1. NiSO4 (No. 63): r²SCAN compression modulus 95 GPa
2. Pb2CdS3 (P3m1): r²SCAN+rVV10 compression modulus 67 GPa